Computed values

1. a-InGaZnO4, In atom (bonded to 6 O at 2.12 to 2.28 Å), defect-free, quenched sample 5: r2SCAN with semicore states (remark: such values missed their lab check, which had only other elements; a learned potential made the glass) quadrupole coupling C_Q of ¹¹⁵In 163 MHz